Crystal & System & Theory & Remark & Overall mean magnitude of the ¹¹⁵In NMR quadrupolar coupling C_Q [MHz] & Average absolute nuclear quadrupole coupling constant (C_Q) of ¹¹⁵In for the 15 sites with 5-fold oxygen coordination [MHz] & Average absolute nuclear quadrupole coupling constant (C_Q) of ¹¹⁵In for the 8 sites with 6-fold oxygen coordination [MHz] \\
\hline
low-density non-crystalline InGaZnO4 (mass density 5.53 g/cm³) & 24 In atoms, sample 7, generated by quenching, no defect introduced & r²SCAN & such values missed their lab check, which had only other elements; a learned potential made the glass & 219 & 234 & 179 \\